Computed values

compound, case, theory, remark, Hill-averaged bulk modulus [GPa], shear modulus (Voigt–Reuss–Hill average) [GPa]
polar orthorhombic (Pca21) ZrO2 with Mg on 3.12% of the cation sites and Mo on 3.12% of the cation sites, "stress-free, one quasi-random Zr30MgMoO64 cell", DFT-r2SCAN, not checked against measurements, 171, 98